vacancy-compensated Dy-doped Pca2₁ Hf0.5Zr0.5O2, Dy on 6.25% of cation sites and vacancies on 1.56% of O sites, stress-free, one quasi-random Hf15Zr15Dy2O63 cell by GGA-PBEsol => mean static dielectric constant at fixed strain 24.2, static dielectric tensor component ε_11 at fixed strain, with 1 along the long axis a 21.1, static dielectric constant along b at fixed strain 26.0, static k value along the polar c axis at fixed strain 25.6
vacancy-compensated Ca-doped Pca2₁ HfO2, Ca on 3.12% of cation sites and vacancies on 1.56% of O sites, stress-free, one quasi-random Hf31CaO63 cell by LDA => mean static dielectric constant at fixed strain 21.0, static dielectric tensor component ε_11 at fixed strain, with 1 along the long axis a 18.9, static dielectric constant along b at fixed strain 22.7, static k value along the polar c axis at fixed strain 21.4
(Sr, Mo) co-doped monoclinic ZrO2 (P21/c) with 6.25% Sr and 6.25% Mo on the cation sites, stress-free, one quasi-random Zr28Sr2Mo2O64 cell by HSE => mean static dielectric constant at fixed strain 22.6, lowest principal static κ at fixed strain 17.9, intermediate principal component of the static permittivity tensor (clamped) 23.9, highest principal static k value at fixed strain 26.0
m-HfO2 (P21/c), clamped to the polar phase's (101) plane at +3% biaxial strain, in its own lowest orientation by r²SCAN (remark: not checked against measurements) => mean static dielectric constant at fixed strain 17.7, static permittivity normal to the film (at fixed strain, with its long axis at about 45° to the film's normal, its twofold axis in the film's plane and the normal within its obtuse angle) 19.3, mean high-frequency relative permittivity 4.66, lowest principal static κ at fixed strain 14.6, intermediate principal component of the static permittivity tensor (clamped) 18.3, highest principal static k value at fixed strain 20.3
anatase TiO2 with 1 Sn for Ti in 8 formula units, (101) film at 0% biaxial strain, space group P-42m, the ideal anatase cell's axes, single domain at 0 K and fixed strain by r2SCAN+rVV10 with PBEsol's Born charges and ε∞ (remark: this method missed its lab check) => avg. static dielectric constant κ 44.7, static dielectric constant perpendicular to the film 51.0, static ε_r (E ∥ a) 55.1, static relative permittivity along the b axis 55.2, c-axis static dielectric constant 23.8
rutile TiO2 with 2 In for Ti and 2 interstitial Li in 8 formula units, lowest arrangement found, stress-free, space group C2, the ideal rutile cell's axes a ≤ b, single domain at 0 K and fixed strain by LDA (remark: the same calculation in r2SCAN+rVV10 missed its lab check; the cell is polar, so this may be a frozen ferroelectric's response; undoped rutile TiO2 comes out much too soft) => avg. static dielectric constant κ 50.5, static ε_r (E ∥ a) 38.0, static relative permittivity along the b axis 41.2, c-axis static dielectric constant 72.2
rutile TiO2 with 2 Ce for Ti in 8 formula units, one quasi-random cell, stress-free, space group P1, the ideal rutile cell's axes a ≤ b, single domain at 0 K and fixed strain by r2SCAN+rVV10 with PBEsol's Born charges and ε∞ (remark: this method missed its lab check; the rutile cell is partly reconstructed; the cell is polar, so this may be a frozen ferroelectric's response; undoped rutile TiO2 comes out much too soft) => avg. static dielectric constant κ 63.2, static ε_r (E ∥ a) 71.8, static relative permittivity along the b axis 58.0, c-axis static dielectric constant 59.9
tetragonal (P42/nmc) HfO2 doped with 12.5 at.% Ce (cation basis), clamped to the polar phase's (111) plane at -2% biaxial strain, in its own lowest orientation, one quasi-random Hf28Ce4O64 cell by LDA (remark: the same calculation in r2SCAN+rVV10 missed its lab check; the tetragonal cell is distorted, and is tetragonal only on average) => mean static dielectric constant at fixed strain 35.5, static permittivity normal to the film at fixed strain, with its fourfold axis at about 55° to the film's normal 36.1, lowest principal static κ at fixed strain 20.5, intermediate principal component of the static permittivity tensor (clamped) 41.3, highest principal static k value at fixed strain 44.7
Sr-site-substituted SrHfO3 in the perovskite structure (2 Ca per 8 f.u.), one quasi-random cell, stress-free, space group P21/m, pseudocubic axes a ≤ b ≤ c, single domain at 0 K and fixed strain by LDA (remark: the same calculation in r2SCAN+rVV10 missed its lab check) => avg. static dielectric constant κ 28.1, static ε_r (E ∥ a) 31.3, static relative permittivity along the b axis 28.2, c-axis static dielectric constant 24.8
perovskite SrTiO3 supercell of 8 formula units with 1 Ti replaced by In and 1 H added interstitially, lowest arrangement found, stress-free, space group P1, pseudocubic axes a ≤ b ≤ c, single domain at 0 K and fixed strain by GGA-PBEsol (remark: the same calculation in r2SCAN+rVV10 missed its lab check; the cell is polar, so this may be a frozen ferroelectric's response; omits the quantum motion that keeps real SrTiO3 non-polar) => avg. static dielectric constant κ 98.8, static ε_r (E ∥ a) 84.4, static relative permittivity along the b axis 177, c-axis static dielectric constant 35.4
polar orthorhombic (Pca21) ZrO2 with V on 12.5% of the cation sites and compensating vacancies on 3.12% of the cation sites, stress-free, one quasi-random Zr27V4O64 cell by r²SCAN => mean static dielectric constant at fixed strain 30.9, static dielectric tensor component ε_11 at fixed strain, with 1 along the long axis a 23.5, static dielectric constant along b at fixed strain 31.3, static k value along the polar c axis at fixed strain 37.8
Al,Si-codoped polar orthorhombic (Pca2_1) Hf0.5Zr0.5O2 with Al on 6.25% and Si on 3.12% of the cation sites and compensating vacancies on 1.56% of the O sites, stress-free, one quasi-random Zr15Hf14Al2SiO63 cell by GGA-PBEsol => mean static dielectric constant at fixed strain 30.0, static dielectric tensor component ε_11 at fixed strain, with 1 along the long axis a 21.0, static dielectric constant along b at fixed strain 29.1, static k value along the polar c axis at fixed strain 40.1
monoclinic (P21/c) Hf0.5Zr0.5O2 with Ga on 6.25% of the cation sites and compensating vacancies on 1.56% of the O sites, clamped to the polar phase's (111) plane at -1% biaxial strain, in its own lowest orientation, one quasi-random Hf15Zr15Ga2O63 cell by GGA-PBEsol (remark: not checked against measurements; the monoclinic phase is strongly distorted) => mean static dielectric constant at fixed strain 25.5, static out-of-plane κ at fixed strain, long axis ≈55° and twofold axis ≈55° from the film normal, normal within its acute angle 23.8, mean high-frequency relative permittivity 5.08, lowest principal static κ at fixed strain 17.5, intermediate principal component of the static permittivity tensor (clamped) 24.9, highest principal static k value at fixed strain 34.2
HfO2 in the polar orthorhombic Pca2_1 structure with Y replacing 6.25% of the cations and O vacancies on 1.56% (compensating) and 1.56% (uncompensated) of the O sites, stress-free, one quasi-random Hf30Y2O62 cell by r²SCAN (remark: not checked against measurements) => mean static dielectric constant at fixed strain 21.8, mean high-frequency relative permittivity 4.82, static dielectric tensor component ε_11 at fixed strain, with 1 along the long axis a 19.1, static dielectric constant along b at fixed strain 23.3, static k value along the polar c axis at fixed strain 22.8
polar orthorhombic ZrO2 with Ti substituting for 3.12% of the cations, stress-free, one quasi-random Zr31TiO64 cell by HSE => mean static dielectric constant at fixed strain 25.9, static dielectric tensor component ε_11 at fixed strain, with 1 along the long axis a 21.6, static dielectric constant along b at fixed strain 27.9, static k value along the polar c axis at fixed strain 28.2
perovskite SrTiO3 with 2 Ta for Ti and 1 Sr vacancy in 8 formula units, lowest arrangement found, stress-free, space group P2, pseudocubic axes a ≤ b ≤ c, single domain at 0 K and fixed strain by r2SCAN+rVV10 with PBEsol's Born charges and ε∞ (remark: this method missed its lab check; the cell is polar, so this may be a frozen ferroelectric's response; omits the quantum motion that keeps real SrTiO3 non-polar) => avg. static dielectric constant κ 207, static ε_r (E ∥ a) 271, static relative permittivity along the b axis 290, c-axis static dielectric constant 58.2
vacancy-compensated Sc-doped Pca2₁ Hf0.5Zr0.5O2, Sc on 12.5% of cation sites and vacancies on 3.12% of O sites, stress-free, one quasi-random Hf14Zr14Sc4O62 cell by r2SCAN+rVV10 => mean static dielectric constant at fixed strain 28.8, static dielectric tensor component ε_11 at fixed strain, with 1 along the long axis a 20.3, static dielectric constant along b at fixed strain 25.1, static k value along the polar c axis at fixed strain 41.0
P42/nmc-phase HfO2 whose cation sites are 6.25% Cr and whose O sites are 1.56% vacant, the vacancies compensating the dopant, stress-free, one quasi-random Hf30Cr2O63 cell by HSE (remark: the same calculation in r2SCAN+rVV10 missed its lab check; the tetragonal cell is distorted, and is tetragonal only on average; functionals disagree widely) => mean static dielectric constant at fixed strain 34.4, lowest principal static κ at fixed strain 17.6, intermediate principal component of the static permittivity tensor (clamped) 33.9, highest principal static k value at fixed strain 51.8
ZrO2:Y (6.25 cat%) in the monoclinic P21/c phase with compensating V_O on 1.56% of sites, clamped to the polar phase's (001) plane at +1% biaxial strain, in its own lowest orientation, one quasi-random Zr30Y2O63 cell by GGA-PBEsol (remark: not checked against measurements) => mean static dielectric constant at fixed strain 20.8, strain-clamped static relative permittivity normal to the film, longest cell axis out of plane and unique twofold axis in plane 17.5, mean high-frequency relative permittivity 5.22, lowest principal static κ at fixed strain 17.3, intermediate principal component of the static permittivity tensor (clamped) 22.3, highest principal static k value at fixed strain 23.0
polar orthorhombic (Pca21) Hf0.5Zr0.5O2, stress-free, one quasi-random Hf16Zr16O64 cell by r2SCAN+rVV10 => mean static dielectric constant at fixed strain 22.9, static dielectric tensor component ε_11 at fixed strain, with 1 along the long axis a 20.0, static dielectric constant along b at fixed strain 24.8, static k value along the polar c axis at fixed strain 23.8
Si-doped m-Hf0.5Zr0.5O2 (P21/c), 9.38 cat% Si, stress-free, one quasi-random Zr15Hf14Si3O64 cell by GGA-PBEsol (remark: the monoclinic phase is strongly distorted) => mean static dielectric constant at fixed strain 19.8, lowest principal static κ at fixed strain 17.0, intermediate principal component of the static permittivity tensor (clamped) 19.6, highest principal static k value at fixed strain 22.9
HfO2:Mg (3.12 cat%) in the monoclinic P21/c phase with compensating V_O on 1.56% of sites, clamped to the polar phase's (111) plane at +2% biaxial strain, in its own lowest orientation, one quasi-random Hf31MgO63 cell by GGA-PBEsol (remark: not checked against measurements) => mean static dielectric constant at fixed strain 19.0, static permittivity normal to the film at fixed strain, with its long axis at about 55° to the film's normal, its twofold axis at about 55° to the film's normal and the normal within its obtuse angle 20.0, mean high-frequency relative permittivity 5.03, lowest principal static κ at fixed strain 15.8, intermediate principal component of the static permittivity tensor (clamped) 20.3, highest principal static k value at fixed strain 20.8
Ge-doped monoclinic ZrO2 (P21/c) with 3.12% of cation sites doped and uncompensated O vacancies on 3.12% of O sites, stress-free, one quasi-random Zr31GeO62 cell by LDA (remark: not checked against measurements) => mean static dielectric constant at fixed strain 19.6, mean high-frequency relative permittivity 5.60, lowest principal static κ at fixed strain 16.3, intermediate principal component of the static permittivity tensor (clamped) 20.2, highest principal static k value at fixed strain 22.2
rocksalt-structured SrO/BaO superlattice with (001) interfaces, 2 and 2 cation planes in turn, stress-free, space group P4/nmm, pseudocubic axes a ≤ b, single domain at 0 K and fixed strain by LDA (remark: not checked against measurements) => avg. static dielectric constant κ 34.2, static permittivity ε_⊥ perpendicular to the layers 32.0, static ε_r (E ∥ a) 35.3, static relative permittivity along the b axis 35.3, c-axis static dielectric constant 32.0